First-principles data

- 6H-Ba4Ta2O9 [P63/m, hexagonal]: PBEsol (remark: doubtful) directional harmonic mean hole mass ⟨1/mh*⟩⁻¹ 2.835 m0